First-principles data

Compound & Space group & Case & Theory & Remark & Result \\
\hline
Mo$_{15}$Co & No. 221 & - & DFT (LDA) & - & electronic density of states near the Fermi level (within about 0.4 eV) 0.826 states/eV per atom; spin polarization near E$_{F}$ -3.30 %; largest on-site spin moment 1.045 Bohr magnetons \\
ordered Ta$_{0.75}$Nb$_{0.25}$FeCoGa & No. 215 & at 6 GPa & r2SCAN-L & - & electronic density of states near the Fermi level (within about 0.4 eV) 0.477 states/eV per atom; spin polarization near E$_{F}$ 84.41 %; largest on-site spin moment 0.612 Bohr magnetons \\
TaV$_{3}$Pd$_{4}$ & No. 42 & - & DFT (PBEsol) & - & electronic density of states near the Fermi level (within about 0.4 eV) 0.899 states/eV per atom \\
La2BiTe & Cmme & - & DFT (LDA) & - & electronic density of states near the Fermi level (within about 0.4 eV) 0.427 states/eV per atom \\
Co$_{5}$Ga & No. 65 & spin-unpolarized & MS0 & - & electronic density of states near the Fermi level (within about 0.4 eV) 1.215 states/eV per atom \\
VCo5Ga6 & Immm & +3% biaxial strain in the (010) plane & DFT (r2SCAN) & - & electronic density of states near the Fermi level (within about 0.4 eV) 0.477 states/eV per atom; spin polarization near E$_{F}$ 10.13 %; largest on-site spin moment 1.795 Bohr magnetons \\
As$_{2}$WTe$_{3}$ & No. 164 & in the unit cell of As$_{2}$SbTe$_{3}$ & MS0 & - & electronic density of states near the Fermi level (within about 0.4 eV) 0.649 states/eV per atom \\
Y$_{3}$TiCo$_{8}$ & No. 160 & at 2.5 GPa & OFR2 & doubtful: the average over energy may be far from the value at the Fermi level itself, and can even change the other way & electronic density of states near the Fermi level (within about 0.4 eV) 1.035 states/eV per atom \\
YIrAgAl$_{5}$ & No. 12 & +2% strain along [010], no Poisson relaxation & hybrid DFT (HSE06) & - & electronic density of states near the Fermi level (within about 0.4 eV) 0.283 states/eV per atom; strain energy 3.757 meV/atom; uniaxial stress (tension positive) 3.132 GPa \\
Nb$_{2}$CoIrNi$_{8}$ & No. 115 & +0.8% [100] uniaxial strain & DFT (PBEsol) & - & electronic density of states near the Fermi level (within about 0.4 eV) 1.095 states/eV per atom; spin polarization near E$_{F}$ -27.46 %; largest on-site spin moment 1.452 Bohr magnetons; strain energy 0.681 meV/atom; uniaxial stress (tension positive) 2.516 GPa \\
NbW$_{3}$S$_{4}$Se$_{4}$ & No. 187 & - & HSE06+D3(BJ) & - & electronic density of states near the Fermi level (within about 0.4 eV) 0.162 states/eV per atom \\
W2Au10Zn3Pd & Amm2 & -1.5% biaxial strain in the (001) plane & BEEF-vdW & - & electronic density of states near the Fermi level (within about 0.4 eV) 0.504 states/eV per atom \\
VPt$_{2}$S$_{2}$Se$_{4}$ & No. 156 & spins antiparallel between neighbouring (0001) planes & rev-vdW-DF2 & - & electronic density of states near the Fermi level (within about 0.4 eV) 0.395 states/eV per atom; largest on-site spin moment 1.348 Bohr magnetons; energy relative to the ferromagnetically initialized configuration -0.26 meV per V atom \\
Ta$_{7}$Co$_{6}$ & No. 166 & at 3 GPa & TM & - & electronic density of states near the Fermi level (within about 0.4 eV) 1.006 states/eV per atom \\
CoRuZrSi$_{2}$ & No. 22 & - & r2SCAN+rVV10 & - & electronic density of states near the Fermi level (within about 0.4 eV) 0.457 states/eV per atom \\
Al$_{4}$Zr$_{2}$C$_{5}$ & No. 166 & - & DFT (PBEsol) & - & electronic density of states near the Fermi level (within about 0.4 eV) 0.174 states/eV per atom \\
CaPbCu$_{4}$O$_{6}$ & No. 25 & - & DFT (PBEsol) & - & electronic density of states near the Fermi level (within about 0.4 eV) 0.320 states/eV per atom \\
BaNi$_{4}$O$_{8}$ & No. 166 & - & DFT (r2SCAN) & - & electronic density of states near the Fermi level (within about 0.4 eV) 0.390 states/eV per atom; spin polarization near E$_{F}$ 13.74 %; largest on-site spin moment 1.649 Bohr magnetons \\
Ba$_{2}$MnNiAs$_{2}$N & No. 1 & collinear up-up-down state & DFT (PBEsol) & - & electronic density of states near the Fermi level (within about 0.4 eV) 0.516 states/eV per atom; spin polarization near E$_{F}$ 3.02 %; largest on-site spin moment 1.189 Bohr magnetons; energy difference ΔE with respect to the FM-initialised solution 26.02 meV per Mn atom \\
Hf$_{4}$NiGa & No. 124 & - & DFT (LDA) & - & electronic density of states near the Fermi level (within about 0.4 eV) 1.167 states/eV per atom \\
NiCu6Al7 & P2/m & - & DFT (r2SCAN) & doubtful & electronic density of states near the Fermi level (within about 0.4 eV) 0.212 states/eV per atom \\
TiWS2Se2 & P-3m1 & +0.5% biaxial strain in the (0001) plane & DFT (LDA) & - & electronic density of states near the Fermi level (within about 0.4 eV) 0.302 states/eV per atom \\
Mn$_{2}$RuC$_{6}$P$_{6}$ & No. 162 & - & DFT (PBEsol) & - & electronic density of states near the Fermi level (within about 0.4 eV) 0.445 states/eV per atom; largest on-site spin moment 3.278 Bohr magnetons \\
Ti$_{3}$Mn$_{8}$Al & No. 156 & - & LAK & - & electronic density of states near the Fermi level (within about 0.4 eV) 1.020 states/eV per atom \\
CaPd$_{4}$O$_{8}$ & No. 166 & in the unit cell of BaPd$_{4}$O$_{8}$ & v2-sregTM & - & electronic density of states near the Fermi level (within about 0.4 eV) 0.711 states/eV per atom \\
Ce3Pt4Ge2Si2 & Immm & at 4.5 GPa & DFT (PBEsol) & - & electronic density of states near the Fermi level (within about 0.4 eV) 2.389 states/eV per atom; spin polarization near E$_{F}$ 6.92 %; largest on-site spin moment 0.184 Bohr magnetons \\
YGa$_{3}$ & No. 139 & - & PBEsol+SOC & - & electronic density of states near the Fermi level (within about 0.4 eV) 0.504 states/eV per atom \\
Hf4WSe8Te2 & P3m1 & - & TM & - & electronic density of states near the Fermi level (within about 0.4 eV) 0.299 states/eV per atom \\
Sc$_{4}$Bi$_{3}$Se & No. 65 & Immm site ordering, fraction of unlike pairs = 42% & DFT (r2SCAN) & - & electronic density of states near the Fermi level (within about 0.4 eV) 0.398 states/eV per atom; relative energy vs. Cmmm ordering -0.015 meV/atom \\
ordered HfZrMo$_{0.75}$W$_{0.25}$Ir & No. 215 & (001) biaxial strain, ε = +3% & r2SCAN+SOC & - & electronic density of states near the Fermi level (within about 0.4 eV) 0.787 states/eV per atom; strain energy 34.43 meV/atom; average in-plane stress (tensile positive) 9.916 GPa \\
NbWTi2O8 & C222 & - & DFT (PBEsol) & - & electronic density of states near the Fermi level (within about 0.4 eV) 0.418 states/eV per atom \\
Pd$_{5}$Co$_{2}$SiGe$_{3}$ & No. 156 & - & DFT (PBEsol) & - & electronic density of states near the Fermi level (within about 0.4 eV) 0.570 states/eV per atom \\